DFT results

MoTa7 in P4/mmm
functional: r2SCAN+rVV10
shear modulus: 64 GPa
Young's modulus: 175 GPa

Al4O7Si in Pmn2_1
functional: DFT-r2SCAN
shear modulus: 30 GPa
Young's modulus: 78 GPa

Se4Sn2Zr in Pbam
functional: r2SCAN+rVV10
shear modulus: 12 GPa
Young's modulus: 30 GPa

BaS5Th2 in P2_1/c
functional: r2SCAN+rVV10
shear modulus: 37 GPa
Young's modulus: 95 GPa

KHf3Te6 in C2/m
functional: DFT-r2SCAN
shear modulus: 12 GPa
Young's modulus: 30 GPa

pyrochlore Lu2Mn2O7
functional: DFT-r2SCAN
shear modulus: 126 GPa
Young's modulus: 318 GPa

Au2Mg7Sn in I4/mmm
functional: DFT-r2SCAN
shear modulus: 29 GPa
Young's modulus: 74 GPa

Cd4TeSeS2 in I-4
functional: r2SCAN+rVV10
shear modulus: 15 GPa
Young's modulus: 41 GPa

Rb2C2O4 in Pbam
functional: DFT-r2SCAN
shear modulus: 12 GPa
Young's modulus: 31 GPa

SrGe2O5 in Pbam
functional: DFT-r2SCAN
shear modulus: 82 GPa
Young's modulus: 210 GPa

Ag3K2P2Rb in R-3m
functional: r2SCAN+rVV10
shear modulus: 15 GPa
Young's modulus: 39 GPa

CdInSbTe in R3m
functional: DFT-r2SCAN
shear modulus: 18 GPa
Young's modulus: 48 GPa

O4Ti2V in C2/m
functional: r2SCAN+U
shear modulus: 89 GPa
Young's modulus: 223 GPa

Al2C3Hf5 in R-3m
functional: DFT-PBEsol
shear modulus: 120 GPa
Young's modulus: 286 GPa

O4Pd2Pr in I4_1/a
functional: DFT-r2SCAN
shear modulus: 42 GPa
Young's modulus: 116 GPa

Cr3InMn2Se8 in R-3m
functional: DFT-PBEsol
shear modulus: 26 GPa
Young's modulus: 69 GPa

scheelite-type silver perrhenate
functional: DFT-r2SCAN
shear modulus: 13 GPa
Young's modulus: 36 GPa

Mg2CdS3 in Cc
functional: r2SCAN+rVV10
shear modulus: 19 GPa
Young's modulus: 52 GPa

B2Ir3Th in P6/mmm
functional: DFT-PBEsol
shear modulus: 137 GPa
Young's modulus: 352 GPa

LiTiIrAl in F-43m
functional: DFT-r2SCAN
shear modulus: 73 GPa
Young's modulus: 189 GPa

BHf2Ir6 in Fm-3m
functional: DFT-r2SCAN
shear modulus: 162 GPa
Young's modulus: 411 GPa

YRh2Si in P63/mmc
functional: DFT-r2SCAN
shear modulus: 78 GPa
Young's modulus: 202 GPa

LiRhTe2 in P-3m1
functional: r2SCAN+rVV10
shear modulus: 32 GPa
Young's modulus: 79 GPa

BePd6Sb2 in P-62m
functional: DFT-r2SCAN
shear modulus: 48 GPa
Young's modulus: 129 GPa